First-principles data

Q: What does PBEsol give for a substitutional Mn impurity at the Nb site (Mn_{Nb}) in niobium diarsenide (NbAs2) (C2/m, no. 12) (1-in-16 replacement)?
A: The energy of substitution is 1.9 eV.

Q: What does PBEsol give for a substitutional Sn impurity at the Bi site (Sn_{Bi}) in BiGaPt5 (P4/mmm, no. 123) (1-in-4 replacement)?
A: The energy of substitution is -1.1 eV.

Task: estimate the HSE06 result for Sn substituting for Ga in GaVO4 (Cmcm) (1 in 6) (remark: doubtful: it includes the strain energy of another functional's geometry).
Answer: energy of substitution 2.0 eV

Q: What does r2SCAN+D3(BJ) give for a substitutional P impurity at the S site (P_{S}) (site 5 of 7) in W3TaS7Se (Pm, no. 6) (1-in-28 replacement)?
A: The energy of substitution is 2.1 eV.

Q: What does HSE06 give for Pt substituting for Ir (site 1 of 3) in Sr2MgIr4Sb3 (C222) (1 in 12)?
A: The energy of substitution is -0.3 eV.

Q: What does HSE06 give for a substitutional In impurity at the Mg site (In_{Mg}) in BiMg2Li2As (P-4m2, no. 115) (1-in-8 replacement) (remark: doubtful: it includes the strain energy of another functional's geometry)?
A: The energy of substitution is 1.6 eV.

Task: estimate the PET-OMat-S (machine-learned potential) result for a substitutional Ti impurity at the Gd site (Ti_{Gd}) in hexagonal gadolinia (P-3m1, no. 164) (1-in-12 replacement).
Answer: energy of substitution 1.8 eV

Task: estimate the r2SCAN+SOC result for a substitutional Se impurity at the P site (Se_{P}) in NiYP2 (I-4m2, no. 119) (1-in-18 replacement) (remark: doubtful: it includes the strain energy of another functional's geometry).
Answer: energy of substitution 0.2 eV

Q: What does vdW-DF3-opt2 give for a substitutional Mg impurity at the Ca site (Mg_{Ca}) in Zn2Ag2CaBa (C2/m, no. 12) (1-in-4 replacement) (remark: doubtful: it includes the strain energy of another functional's geometry)?
A: The energy of substitution is 0.5 eV.

Q: What does PBEsol give for a substitutional In impurity at the Ga site (In_{Ga}) (site 1 of 2) in AlGa3P4 (C2221, no. 20) (1-in-12 replacement)?
A: The energy of substitution is 0.5 eV.

Q: What does optPBE-vdW give for a substitutional Nb impurity at the Ti site (Nb_{Ti}) in Ir7Ti4Si6 (Im-3m, no. 229) (1-in-8 replacement) (remark: doubtful: it includes the strain energy of another functional's geometry)?
A: The energy of substitution is 1.2 eV.

Task: estimate the HSE06 result for a substitutional In impurity at the Zn site (In_{Zn}) (6-fold site) in Zn3Ti3N (Fd-3m, no. 227) (1-in-12 replacement).
Answer: energy of substitution 0.5 eV